Formula; Symmetry; Case; Theory; Mean distance from Al to 4 O neighbours (for the defect's Al) [Å]
cubic yttrium sesquioxide; Ia-3, no. 206; Al–vacancy complex (Al(Y)–V(O)), q = +1, point group C1; HSE06 at r2SCAN's lattice; 1.863
A-type lanthanum sesquioxide; -; Al–Hf complex (Al(La)–Hf(La)), q = -1, point group C1; HSE06 at r2SCAN's lattice; 1.790
B4 zinc monoxide; -; Ag–Al complex (Ag(Zn)–Al(Zn)), q = +1, point group C1; HSE06 at r2SCAN's lattice; 1.782